Q: What does optB86b-vdW give for C2 Sc2 Ti1 (C2/c)?
A: The computed E_g is 0.0 eV.

Task: estimate the M06 result for SrAl2C2 (P-3m1) (+1% biaxial strain in the (0001) plane, other dimensions held).
Answer: computed E_g 1.9 eV

Q: What does DFT-HSE06 give for Al2 B2 Ga1 N5 (Imm2) (pressure: 8 GPa)?
A: The computed E_g is 4.0 eV.

Task: estimate the AM05 result for Cu2 In1 La1 O4 (P-3m1).
Answer: computed E_g 0.2 eV

Q: What does DFT-HSE06 give for Ag2 B1 Ga1 S1 Se3 (P1) (+2% equibiaxial strain in (001))?
A: The computed E_g is 2.1 eV.

Task: estimate the DD-r²SCANH+SOC result for BaSnF6 (Fm-3m) (+1.6% biaxial strain in the (001) plane, other dimensions held) (remark: doubtful: the k-points may have missed a band edge, or a crossing of bands).
Answer: computed E_g 12.7 eV

Q: What does CAM-B3LYP give for BaCa3S4 (Cmmm)?
A: The computed E_g is 6.1 eV.

Task: estimate the r²SCAN+rVV10 result for N2 Sc2 Ti1 (Immm).
Answer: computed E_g 0.0 eV

Q: What does revM11 give for CsRbZnS (F-43m)?
A: The computed E_g is 7.0 eV.

Q: What does rVV10 give for Cl1 F5 O2 W2 (C2/m)?
A: The computed E_g is 0.0 eV.

Q: What does DD-PBE0 give for Br1 H4 I1 Na2 O2 (Pmm2)?
A: The computed E_g is 6.4 eV.

Experimentally, SnCl2 (Pnma) has a band gap of 3.9 eV.
Q: What does DFT-HSE06 give for SnCl2 (C2/m)?
A: The computed E_g is 2.8 eV.

Task: estimate the HSE06+D3(BJ) result for Ba2Ca2IBr7 (Cm) (on the lattice of Sr2Ca2IBr7).
Answer: computed E_g 4.7 eV

Task: estimate the DD-r²SCANH result for Li3 S1 Se3 Ta1 (R3m).
Answer: computed E_g 5.0 eV

Task: estimate the WC result for Ba1 H1 Mg1 Sb1 (P3m1).
Answer: computed E_g 1.4 eV

Task: estimate the DFT-HSE06 result for ordered Ba0.25Ca0.75Se (P4/mmm) (pressure: 2 GPa).
Answer: computed E_g 2.8 eV

When Cu2ZnSiS4 (orthorhombic, wurtzite-derived, Pmn21) is measured, the band gap is 3.04 eV.
Task: estimate the DD-r²SCANH result for Cu2ZnSiS4 (copper zinc silicon sulfide) (Pc).
Answer: computed E_g 3.3 eV

Task: estimate the HISS result for Al6 Cu1 Ga1 La2 (P4mm).
Answer: computed E_g 0.0 eV

Q: What does DSH give for Sr2In2Si2PN5 (P1)?
A: The computed E_g is 2.8 eV.

Q: What does DFT-r2SCAN give for Ca1 N1 Rh1 (P4/mmm)?
A: The computed E_g is 0.0 eV.

Q: What does r²SCAN0 give for KBe4As3 (P4/mmm)?
A: The computed E_g is 1.9 eV.

Q: What does rev-vdW-DF2 give for As2 La6 P1 Sb3 (C2/m)?
A: The computed E_g is 0.0 eV.

Q: What does r²SCAN+D3(BJ)-ATM give for Al2 Ca1 Pt3 (P6/mmm)?
A: The computed E_g is 0.0 eV.

Q: What does DFT-HSE06 give for Hf1 Li1 Zn1 Zr1 (P4mm)?
A: The computed E_g is 0.0 eV.

Q: What does DD-PBE0 give for ordered In0.25Ga0.75Te0.75S0.25 (P3m1)?
A: The computed E_g is 1.2 eV.

Q: What does r²SCAN50 give for B1 Ga1 P2 (R3m)?
A: The computed E_g is 3.3 eV.

Q: What does TPSS give for Cu4 Te4 Ti1 (I-42m)?
A: The computed E_g is 1.0 eV.

Task: estimate the DFT (LDA) result for Bi1 In2 O2 (Fmmm).
Answer: computed E_g 0.0 eV

Q: What does r²SCAN+rVV10 give for Al1 La1 Ni1 Pt1 (R3m)?
A: The computed E_g is 0.0 eV.

Task: estimate the DFT-HSE06 result for Hf1 S4 Sr2 (Pbam).
Answer: computed E_g 2.4 eV

Q: What does RS-DDH give for ordered BaScAgS2Te0.5Se0.5 (Amm2)?
A: The computed E_g is 1.6 eV.

Task: estimate the MS-PBEl result for B4 Mo1 Nb1 Ta2 (Amm2).
Answer: computed E_g 0.0 eV